Task: estimate the r2SCAN result for hexagonal V₃Mn₂Si₃ [P6₃/mcm].
Answer: density 5.76 g/cm³, energy above competing phases 45 meV/atom, cohesive energy 4.79 eV/atom and states at Fermi level 0.63 per eV per atom

Q: What does r2SCAN+rVV10 give for monoclinic Mg₂WSe₅ [P2₁/c]?
A: The calculated band gap is 1.11 eV.

Q: What does HSE06 fit to orders, Monte Carlo give for orthorhombic MnF₃ [P2₁2₁2₁] (transition: Curie)?
A: The Curie temperature by the fit to orders in HSE06 is 12 K.

Task: estimate the r2SCAN result for monoclinic Nb₆C [P2₁/m].
Answer: density 8.28 g/cm³, energy above competing phases 29 meV/atom, cohesive energy 6.82 eV/atom and states at Fermi level 0.90 per eV per atom